MgLaNS (R3m) was studied in r²SCAN, where its E_form equals -1.61 eV atom⁻¹.